HISS run on an O vacancy near the interface of monoclinic ZrO2(001) on amorphous SiO2, 0.6 Å into the amorphous SiO2 from interface 2, at a site bonded to 1 Si + 1 Zr (remark: one site in one model; shallow levels aren't counted) finished: lowest-energy charge state with the Fermi level at the valence-band maximum of monoclinic ZrO₂ = 2 e, stable charge with the Fermi level at the CBM of monoclinic ZrO₂ = -1 e